| Crystal | Symmetry | System | Functional | Electron affinity [eV] |
|---|---|---|---|---|
| Pb3Cd2Se5 | C2/m, No. 12 | (010) facet, 9.0 Å film | LDA | 4.02 |